Calculated properties

indium gallium sulfide (InGaS3) (space group Cc), (010) face, 10.0 Å thick film
functional: rSCAN
valence band maximum below the vacuum level: 5.8 eV